At the PBEsol level, a neutral vacant Se site in CsAuCdSe2 (space group C2/m) (30-atom cell, chemical potentials of the pure elements) shows a formation energy of 1.60 eV.
According to MS-PBEl, a neutral vacant Y site (site 1 of 2) in Y6InTe5 (space group C2/m) (36-atom cell, chemical potentials of the pure elements) (remark: doubtful: it includes the strain energy of another functional's geometry) has a formation energy of 1.17 eV.
According to PET-OMat-S (machine-learned potential), a neutral As-on-Ga antisite (site 1 of 2) in InGaAs2 (space group Pmm2) (24-atom cell, from the pure elements) has a formation energy of 1.62 eV.
At the MS-PBEl level, a neutral vacant Ga site (site 3 of 4) in InGa4Al2As7 (space group R3m) (42-atom cell, chemical potentials of the pure elements) (remark: doubtful: it includes the strain energy of another functional's geometry) shows a formation energy of 3.38 eV.
At the r2SCAN level, a neutral vacant Al site in HfTi4Al2C3 (space group R-3m) (40-atom cell, chemical potentials of the pure elements) shows a formation energy of 2.88 eV.
At the r2SCAN level, neutral H in an interstitial position in CaFeO3 (space group Pnma) (40-atom cell, chemical potentials of the pure elements) shows a formation energy of -0.32 eV.
According to MACE-MPA-0 (machine-learned potential), neutral O in an interstitial position in TiCuAl5 (space group R3m) (28-atom cell, chemical potentials of the pure elements) has a formation energy of -3.70 eV.
At the r2SCAN+D4 level, a neutral Ba-on-Rb antisite in RbBaHgBi (space group F-43m) (32-atom cell, chemical potentials of the pure elements) (remark: doubtful: it includes the strain energy of another functional's geometry) shows a formation energy of -0.77 eV.
At the r2SCAN level, a neutral Ta-on-Mo antisite in TaMoS3Te (space group Imm2) (24-atom cell, chemical potentials of the pure elements) (remark: doubtful: it includes the strain energy of another functional's geometry) shows a formation energy of -1.08 eV.
According to PBEsol, a neutral vacant Ga site (9-fold site) in SrPtGa6 (space group P4/mmm) (32-atom cell, chemical potentials of the pure elements) has a formation energy of 1.41 eV.
At the r2SCAN+rVV10 level, a neutral Mg interstitial in Ca2MgNi4Sb3 (space group P-4m2) (30-atom cell, chemical potentials of the pure elements) (remark: doubtful: it includes the strain energy of another functional's geometry) shows a formation energy of 2.02 eV.
At the r2SCAN level, a neutral vacant Rb site in CsRbSn2O3 (space group R-3m) (28-atom cell, chemical potentials of the pure elements) shows a formation energy of 2.84 eV.
At the HSE06 level, a neutral vacant Zn site in Cd2Zn2S3Se (space group Amm2) (32-atom cell, chemical potentials of the pure elements) (remark: doubtful: it includes the strain energy of another functional's geometry) shows a formation energy of 4.97 eV.
According to vdW-DF2, a neutral vacant P site (site 2 of 2) in Al4NP2As (space group Cm) (32-atom cell, chemical potentials of the pure elements) (remark: doubtful: it includes the strain energy of another functional's geometry) has a formation energy of 3.16 eV.
According to PBEsol, a neutral Y vacancy (next to 12 Fe, 3 Nb and 1 Y) in Y3NbFe8 (space group Cm) (36-atom cell, from the pure elements) has a formation energy of 2.66 eV.
According to PBEsol, a neutral vacant Cu site (site 3 of 3) in TiCu7Al5 (space group C2) (26-atom cell, chemical potentials of the pure elements) has a formation energy of 1.26 eV.
According to r2SCAN+rVV10, a neutral Fe-on-Cu antisite in quadruple perovskite SrFe4Cu3O12 (space group Im-3) (40-atom cell, chemical potentials of the pure elements) (remark: doubtful) has a formation energy of -1.67 eV.
At the SCAN level, a neutral Al-on-W antisite in WFe4Al (space group F-43m) (24-atom cell, chemical potentials of the pure elements) (remark: doubtful: it includes the strain energy of another functional's geometry) shows a formation energy of -1.07 eV.
At the r2SCAN+rVV10 level, a neutral Pt interstitial in TiPt3Si6 (space group P3m1) (30-atom cell, chemical potentials of the pure elements) (remark: doubtful: it includes the strain energy of another functional's geometry) shows a formation energy of -0.48 eV.
According to PBEsol, a neutral Cu-on-Zr antisite in ZrTiMoCu (space group F-43m) (32-atom cell, chemical potentials of the pure elements) has a formation energy of 1.29 eV.
According to vdW-DF3-opt2, neutral C in an interstitial position in RuCu2Al3 (space group P4/mmm) (24-atom cell, chemical potentials of the pure elements) (remark: doubtful: it includes the strain energy of another functional's geometry) has a formation energy of 2.81 eV.
According to LDA, neutral O in an interstitial position in InAl2AsSb2 (space group P1) (48-atom cell, chemical potentials of the pure elements) (remark: doubtful: it includes the strain energy of another functional's geometry) has a formation energy of -2.54 eV.
According to WC, a neutral vacant O site (site 2 of 4) in LiFeSiO4 (space group Pc) (28-atom cell, chemical potentials of the pure elements) (remark: doubtful: it includes the strain energy of another functional's geometry) has a formation energy of 4.92 eV.
At the PBEsol level, neutral O in an interstitial position in Y4ScP5 (space group I4/m) (30-atom cell, chemical potentials of the pure elements) shows a formation energy of -1.96 eV.